Simulation summary

Q: What does PET-OMat-S (machine-learned potential) give for P substituting for Te (next to 2 V and 1 Zr) in a sheet of Zr2VS4Te2 (1 in 6)?
A: The substitution energy E_sub is 0.80 eV.

Task: estimate the PET-OMat-S (machine-learned potential) result for Cu on the Mn site in Al13 Mn4 Si4 (I-4m2) (1 in 8).
Answer: substitution energy E_sub 1.84 eV

Q: What does PBEsol give for Cl on the S site (site 5 of 5) in Mg2 Pb5 S5 Se2 (Cm) (1 in 15)?
A: The substitution energy E_sub is -0.32 eV.

Task: estimate the HSE06 result for In on the Al site in Al1 Rh5 (Cmmm) (1 in 6).
Answer: substitution energy E_sub 1.53 eV

Task: estimate the PBEsol result for Al substituting for Nb in rock-salt NbC (Fm-3m) (1 in 27) (remark: doubtful).
Answer: substitution energy E_sub 1.74 eV

Q: What does r²SCAN give for Cl substituting for Te in ScSbTe (I4/mmm) (1 in 10) (remark: doubtful)?
A: The substitution energy E_sub is -1.05 eV.

Q: What does HSE06 give for K on the Ca site in Ca1 Ge2 O5 (Pbam) (1 in 4)?
A: The substitution energy E_sub is 6.38 eV.

Task: estimate the r²SCAN result for Tl on the Ga site in Co2 Ga2 Ge1 (P-3m1) (1 in 12).
Answer: substitution energy E_sub 1.79 eV